r²SCAN+rVV10 gives K<sub>2</sub>MnSe<sub>3</sub> (C2/c, No. 15) a site moments (Mn) of 3.22 μB.
DFT-r2SCAN gives Li<sub>2</sub>ZnRhF<sub>8</sub> (Cmmm, No. 65) a site moments (Rh) of 0.56 μB.
DFT-r2SCAN gives TiCo<sub>5</sub>Ga<sub>2</sub> (I4/mmm, No. 139) a site moments (Ti) of -0.28 μB and a site moments (Ga) of -0.03 μB.
DFT-r2SCAN gives Ni<sub>8</sub>PdPt<sub>6</sub> (C2/m, No. 12) a site moments (Pd) of 0.25 μB.
DFT-r2SCAN predicts that Y<sub>2</sub>CoIn (P4/mmm, No. 123) has a site moments (Y) of -0.14 μB, a site moments (Co) of 1.67 μB and a site moments (In) of 0.04 μB.
r²SCAN+U+rVV10 gives MgCrSnCl<sub>6</sub> (Cc, No. 9) a site moments (Cr) of 3.44 μB.
r²SCAN+U gives MgCd<sub>2</sub>PuO<sub>6</sub> (R3, No. 146) a site moments (Pu) of 2.17 μB.
DFT-r2SCAN gives BaScGe (P4/nmm, No. 129) a site moments (Ba) of 0.12 μB, a site moments (Sc) of 0.33 μB and a site moments (Ge) of -0.05 μB.
DFT-r2SCAN gives Y<sub>2</sub>Co<sub>15</sub>Ni<sub>2</sub> (R-3m, No. 166) a site moments (Y) of -0.24 μB and a site moments (Ni) of 0.61 μB.
r²SCAN+U gives Cs2UBr4F2 (C2/m) a site moments (U) of 1.59 μB and a site moments (F) of -0.04 μB.
DFT-r2SCAN predicts that SrCu2GaF8 (P-1) has a site moments (Cu) of 0.43 μB.
DFT-r2SCAN gives TiTa6C3S6 (C2/m) a site moments (Ti) of 1.01 μB.